Computed values

* hydroxylated α-cristobalite SiO2(101) (single silanols, 4.9 OH/nm²), reaction O-GeH3* + H2O → O-GeH2(OH)* + H2 (co-reactant's ligand exchange; following O-H* + Ge2H6 → O-GeH3* + GeH4; the grafted Ge is bonded to one O of the surface; GeH3 = germyl), slab area 1.63 nm² per cell: r2SCAN+rVV10 Ge-O distance at the transition state (a bond that the reaction forms) 1.93 Å, H-O distance at the transition state (a bond that the reaction forms) 1.35 Å, H-H distance at the transition state (a bond that the reaction forms) 0.97 Å, O-H distance at the transition state (a bond that the reaction breaks, shorter of two) 1.08 Å, O-H distance at the transition state (a bond that the reaction breaks, longer of two) 1.25 Å, Ge-H distance at the transition state (a bond that the reaction breaks) 1.88 Å